C2 N3 Ti5 in No. 12
functional: PBEsol
DOS within ~0.4 eV of EF: 0.320 states/eV per atom

Nb2 P3 Ta1 in No. 187, Mn_Nb defect, 1 out of 8
functional: PBEsol
DOS within ~0.4 eV of EF: 0.330 states/eV per atom
spin polarization ratio near the Fermi energy: 13.53 %
cell spin magnetic moment: 1.324 Bohr magnetons
highest spin magnetic moment among all atomic sites: 1.697 Bohr magnetons

C2 N3 Nb2 Ti3 in No. 44
functional: PBEsol
DOS within ~0.4 eV of EF: 0.388 states/eV per atom

Hf1 Nb1 O8 Ti2 in No. 1, neutral V_Ti defect (site 2 of 2), 36 atoms per supercell
functional: PBEsol
remark: doubtful
DOS within ~0.4 eV of EF: 0.180 states/eV per atom

In3Al3N4As2 in P3m1
functional: PBEsol
DOS within ~0.4 eV of EF: 0.074 states/eV per atom

Ti4HgPbC2 in P-6m2
functional: PBEsol
DOS within ~0.4 eV of EF: 0.503 states/eV per atom

C1 Si3 in No. 6, Al_Si defect (site 9 of 9), 1 out of 18
functional: PBEsol
DOS within ~0.4 eV of EF: 0.129 states/eV per atom

Cd1 Ti1 in No. 129, Pb_Cd defect, Pb doping level: 25%
functional: r2SCAN+rVV10
DOS within ~0.4 eV of EF: 0.673 states/eV per atom

Ag, neutral Ag_i defect, 27 atoms per supercell
functional: SCC-DFTB (tight binding)
DOS within ~0.4 eV of EF: 0.297 states/eV per atom

costibite (CoSbS)
functional: PBE
DOS within ~0.4 eV of EF: 0.248 states/eV per atom

La2 Mo1 N4 Ti1 in No. 187, S_N defect (next to 3 La, 1 N and 3 Ti), 1 out of 16
functional: PBEsol
DOS within ~0.4 eV of EF: 0.295 states/eV per atom

S1 Se3 Ta1 W1 in No. 156, neutral Se_W defect, 24 atoms per supercell
functional: PBE+D3(BJ)
DOS within ~0.4 eV of EF: 0.500 states/eV per atom

Ag3 Mg1 in No. 139, Li_Mg defect, 1 out of 8
functional: LDA
DOS within ~0.4 eV of EF: 0.275 states/eV per atom

Cd3 Sc1 in No. 194, Zr_Sc defect, 1 out of 6
functional: optB88-vdW
DOS within ~0.4 eV of EF: 0.605 states/eV per atom

C3 Ge1 Si4 in No. 215, neutral Ge_Si defect, 32 atoms per supercell
functional: SCAN
DOS within ~0.4 eV of EF: 0.100 states/eV per atom

Co1 Nb4 P1 in No. 124, neutral V_P defect, 24 atoms per supercell
functional: PBE
DOS within ~0.4 eV of EF: 1.020 states/eV per atom

ordered Hf0.5Zr0.5S1.5Te0.5 in No. 156
functional: PBE+D3(BJ)
DOS within ~0.4 eV of EF: 0.204 states/eV per atom

C15 CaAl2
functional: revPBE
DOS within ~0.4 eV of EF: 0.493 states/eV per atom

C2 Nb1 Si1 in No. 156, In_Nb defect, 1 out of 9
functional: PBEsol
DOS within ~0.4 eV of EF: 0.360 states/eV per atom

Co3Pt2Cu3 in P-4m2, Ag substituting for Pt (next to 8 Co and 4 Cu), 25% Ag
functional: PBE
DOS within ~0.4 eV of EF: 0.987 states/eV per atom
spin polarization ratio near the Fermi energy: -65.30 %
cell spin magnetic moment: 11.31 Bohr magnetons
highest spin magnetic moment among all atomic sites: 1.732 Bohr magnetons

Au7 Cs4 Sn2 in No. 166, Ag_Au defect (6-fold site), 1 out of 14
functional: PBE
DOS within ~0.4 eV of EF: 0.243 states/eV per atom

Co in Fm-3m, neutral Co vacancy, 27-atom cell
functional: PBEsol
DOS within ~0.4 eV of EF: 1.157 states/eV per atom
spin polarization ratio near the Fermi energy: -61.29 %
cell spin magnetic moment: 42.36 Bohr magnetons
highest spin magnetic moment among all atomic sites: 1.723 Bohr magnetons

Pt7 Si8 Ti1 in No. 6, neutral V_Si defect (site 2 of 8), 32 atoms per supercell
functional: r2SCAN
DOS within ~0.4 eV of EF: 0.316 states/eV per atom

HfZrS2Te2 in Pm, neutral Hf vacancy (site 2 of 2), 24-atom cell
functional: LDA
DOS within ~0.4 eV of EF: 0.318 states/eV per atom

PtNi2CuAl6 in P3m1
functional: LDA
DOS within ~0.4 eV of EF: 0.226 states/eV per atom

Hf1 N3 Ti1 Zr1 in No. 156
functional: r2SCAN
DOS within ~0.4 eV of EF: 0.337 states/eV per atom

B4 Nb1 Y1 in No. 47, neutral V_Nb defect, 24 atoms per supercell
functional: PBE
DOS within ~0.4 eV of EF: 0.225 states/eV per atom

ordered Sn0.25Ge0.75 in No. 156, neutral V_Ge defect (site 5 of 6), 32 atoms per supercell
functional: r2SCAN+rVV10
remark: doubtful: a label or description may not fit the structure that was computed
DOS within ~0.4 eV of EF: 0.215 states/eV per atom

Ir1 O4 Ru1 in No. 65, Sb_Ir defect, 1 out of 4
functional: r2SCAN
DOS within ~0.4 eV of EF: 0.450 states/eV per atom

Au1 Ga1 in No. 62, Pt_Au defect, Pt doping level: 6.25%
functional: PBE
DOS within ~0.4 eV of EF: 0.279 states/eV per atom

ordered Zr0.5Ti0.5Se2, Al_Ti defect in a sheet, +0.5% in-plane biaxial strain, 25% Al doping
functional: PBEsol
DOS within ~0.4 eV of EF: 0.179 states/eV per atom

Bi1 Sb1 Te3 in No. 8
functional: PBEsol
DOS within ~0.4 eV of EF: 0.171 states/eV per atom